Computed values

CaLu2H4O2 in Imm2 by DFT-HSE06 -> calculated least direct gap 3.59 eV
CuSSeY in P3m1 by DFT-HSE06 -> calculated least direct gap 2.79 eV
Li3YSb2 (lithium yttrium antimonide) in P-3m1 by DFT-HSE06 -> calculated least direct gap 1.35 eV, density 4.63 g/cm³, energy above competing phases -23 meV/atom
Li5CdO3 (lithium cadmium oxide) in P2_1/m by DFT-HSE06 -> calculated least direct gap 2.32 eV, density 3.72 g/cm³, energy above competing phases 46 meV/atom
O5S2 in P-1 by DFT-HSE06 -> calculated least direct gap 6.35 eV
Cl4F6Si3 in P-1 by DFT-HSE06 -> calculated least direct gap 3.15 eV
Cl4OPaTl in C2/m by DFT-HSE06 -> calculated least direct gap 4.03 eV
HfSnO3 (hafnium tin oxide) in R-3 by DFT-HSE06 -> calculated least direct gap 4.51 eV, calculated band gap with spin-orbit coupling 3.57 eV, density 5.96 g/cm³, energy above competing phases 102 meV/atom
BiLaO2Se in I4mm by DFT-HSE06 -> calculated least direct gap 2.30 eV
Ba3O2(CN2) in P-3m1 by HSE06+D3 -> calculated least direct gap 3.72 eV, density 5.07 g/cm³, energy above competing phases 37 meV/atom
K2HfS2F2 in C2/c by DFT-HSE06 -> calculated least direct gap 3.83 eV
RbGaH4 (rubidium gallium hydride) in F-43m by DFT-HSE06 -> calculated least direct gap 6.09 eV
chalcopyrite copper indium ditelluride by DFT-HSE06 -> calculated least direct gap 0.97 eV [experiment: band gap 0.95 eV (chalcopyrite, 298 K)]
LiSbPoO6 in P312 by DFT-HSE06 -> calculated least direct gap 2.61 eV
Cs2PoS2 in Immm by DFT-HSE06 -> calculated least direct gap 1.34 eV, calculated band gap with spin-orbit coupling 1.67 eV
BiH4I4N in C2 by HSE06+D3 -> calculated least direct gap 2.35 eV, density 5.00 g/cm³, energy above competing phases 35 meV/atom
zirconium nitride iodide in C2/c by DFT-HSE06 -> calculated least direct gap 2.59 eV
GaGeILa in P-3m1 by DFT-HSE06 -> calculated least direct gap 0.98 eV
MgGaCl3 (magnesium gallium chloride) in Pm-3m by DFT-HSE06 -> calculated least direct gap 4.92 eV
K2GeCl6 in P-3m1 by DFT-HSE06 -> calculated least direct gap 3.23 eV
CsInTe2 in I4/mcm by DFT-HSE06 -> calculated least direct gap 2.42 eV, calculated band gap with spin-orbit coupling 1.62 eV [experiment: band gap 2.16 eV]
FInSe in C2/m by DFT-HSE06 -> calculated least direct gap 2.24 eV
NbS2ICl in Cm by DFT-HSE06 -> calculated least direct gap 1.05 eV
Bi2DyIO4 in P4/mmm by DFT-HSE06 (remark: 4f levels left out) -> calculated least direct gap 2.66 eV